DFT results

Crystal  System  Method  Remark  Result
amorphous HfO₂ network  reaction Hf-O + H2 → Hf-H + H-O of one molecule with one Hf-O bond, activated complex for one scissile bond (1.92 Å, chosen for a low TS), attacked Hf center bound to 7 O, leaving-group O to 2 Hf at 113° to the scissile bond  r²SCAN+rVV10  a learned potential made the glass; other bonds change too; the attacked bond doesn't fully break; a higher saddle may lie on the way  Bader charge of the attacked Hf 2.62 e; Bader charge of the leaving O -1.25 e; Bader charge of the molecule's attacking H -0.45 e; Bader charge of the transferred H 0.44 e
amorphous Hf2Si2O5N2  reaction Hf-N + H2O → Hf-OH + H-N of one molecule with one Hf-N bond, at one 2.17 Å bond picked as typical, with the attacked Hf bonded to 3 N and 5 O, and the leaving N to 1 Si and 3 Hf at angles of 90°, 109° and 125° to the bond, before the molecule comes  r²SCAN+rVV10  a learned potential made the glass  Bader charge of the attacked Hf 2.52 e; Bader charge of the leaving N -1.97 e